First-principles data

Compound	Symmetry	System	Method	Calculated band gap [eV]
LaGeN2F	#63	-2.4% [100] uniaxial strain, lateral dimensions fixed	GW (G0W0 from r2SCAN)	2.8
MgCd2S2Se	#119	(001)-plane biaxial strain: +1.6%	r2SCAN0	3.4
CsRb2Au3As2	R-3m	-	hybrid DFT (HSE06)	1.8
HgCd3Se2Te2	#38	in the unit cell of PbCd3Se2Te2	hybrid DFT (HSE06)	0.8